Calculated properties

formula & space group & method & result \\
\hline
Bi3SeBr7 & P3m1 & r²SCAN shifted to the HSE06 gap + spin-orbit coupling & refractive index at 589 nm (across c) 3.06; refractive index at 589 nm (along c) 2.80 \\
Sc3InS6 & R3 & r²SCAN + spin-orbit coupling & valence split off energy 0.094 eV; valence spin splitting 0.00 meV; valence spin splitting coefficient α 0.07 eV Å; conduction spin splitting 0.00 meV \\
Zr12TiIn3 & P4/mmm & r2SCAN & field gradient Vzz (Ti) -2.06 ×10²¹ V/m²; field gradient's asymmetry (Ti) 0.00; quadrupole coupling size (Ti) 12.3 MHz; highest NQR line (Ti) 2.64 MHz \\
CrCe$_{2}$Rb$_{3}$S$_{6}$ & C2/m, #12 & r²SCAN+rVV10 & volume 26.9 Å³ per atom \\
IrSnTe & P2$_{1}$, #4 & r²SCAN + spin-orbit coupling & valence spin splitting 240 meV; conduction spin splitting 220 meV; conduction spin splitting coefficient α 1.1 eV Å \\
lanarkite-type dilead molybdate & - & r2SCAN & mean Bader charge (Pb) 1.43 e; mean Bader charge (Mo) 2.68 e; mean Bader charge (O) -1.11 e \\
GaRhCa$_{2}$ & P2$_{1}$/m, #11 & r2SCAN & mean Bader charge (Ca) 1.33 e; mean Bader charge (Rh) -1.86 e; mean Bader charge (Ga) -0.79 e \\
C$_{16}$H$_{38}$Br$_{2}$N$_{2}$O$_{2}$ & P$\bar{1}$, #2 & r²SCAN+rVV10 & electron density of states mass 1.3 m_e; effective density of conduction states at 300 K 3.7e+19 per cm³; distance to the next conduction band 0.62 eV; hole mass 9.3 m_e; hole density of states mass 8.2 m_e; effective density of valence states at 300 K 5.9e+20 per cm³ \\